We ran PBEsol on neutral antisite iodine on the lead sublattice (I_Pb) (8-fold site) in Pb₄F₇I in Cmcm (24-atom supercell) (remark: doubtful: the cell's symmetry or starting geometry may have kept it from a lower structure) and found that its net spin moment of the cell is 3 μB and its largest spin moment on one atom is 1.462 μB.
When NiIrZrHf in F4̄3m is calculated with PBEsol, the volume is 16.6 Å³ per atom.
When a sheet of CuAsO2 in P-1 (2 layers) is calculated with PBEsol+D3(BJ), the computed band gap is 1.50 eV.
We ran HISS on the ilmenite nickel titanate (112̄0) surface (10.0 Å thin film) (remark: not the ground state) and found that its largest spin moment on one atom is 1.773 μB.
We ran rev-vdW-DF2 on the (110) surface of Sr2Cu in I4/mmm (8.0 Å film) (remark: doubtful: it includes the strain energy of another functional's geometry) and found that its surface energy is 0.53 J/m².
When Zn₈LaCa₃ in P3 is calculated with HSE12s, the density of states within about 0.4 eV of the Fermi level is 0.411 states/eV per atom.
We ran r²SCAN on a strontium-for-magnesium substitution (Sr_Mg) (4-fold site) in Nb₆Mg₃O₁₁ in P3̄m1 (1/6 substitution) and found that its computed widest gap near the Fermi level is 0.461 eV and its computed gap between filled and empty levels is 0.461 eV.
When the BiGa₂SbO₈ (100) surface in Cmmm (9.7 Å thin film) is calculated with SevenNet-0 (machine-learned potential), the surface energy is 1.07 J/m².
We ran PBEsol on As substituting for Bi in NiBi2 in Pa-3 (1 in 16) and found that its density of states within about 0.4 eV of the Fermi level is 0.522 states/eV per atom.
When a neutral vacancy on the titanium sublattice (V_Ti) (next to 12 Ti) in ZnTi₄ in I4/mmm (25-atom cell, Ti-rich growth conditions) is calculated with MS-PBEl (remark: doubtful: it includes the strain energy of another functional's geometry), the defect formation energy is 2.38 eV.
When the (110) surface of Ti5RhPd4 in P4/mmm (8.0 Å film) is calculated with PBEsol, the density of states within about 0.2 eV of the Fermi level is 1.450 states/eV per atom.
We ran r²SCAN on an yttrium-for-barium substitution (Y_Ba) (10-fold site) in tribarium silicate in I4/mcm (1/12 substitution) and found that its lattice constant a is 7.219 Å, its lattice constant c is 11.52 Å, its mean distance from the doped site to its 10 nearest neighbours is 2.871 Å and its change in volume per atom is -0.044 %.
When a neutral C-on-Ge antisite (site 2 of 3) in Ge3Si6C in Imm2 (50-atom cell, from the pure elements) is calculated with r²SCAN, the defect formation energy is 0.56 eV.
When a neutral vacancy on the lithium sublattice (V_Li) (site 3 of 3) in LaLi₃At₆ in C2 (30 atoms per supercell, pure elements as reference) is calculated with PBEsol, the defect formation energy is 2.73 eV.
We ran r²SCAN on Mg2Sc2Ag3 in R-3m and found that its lattice constant a is 4.826 Å, its lattice constant c is 21.36 Å, its density is 5.342 g/cm³, its mean distance to the nearest neighbour is 2.742 Å and its shortest distance between two atoms is 2.686 Å.
We ran PBEsol on the (10-10) surface of NbIrCo in P63/mmc (10.9 Å film) and found that its work function is 3.78 eV.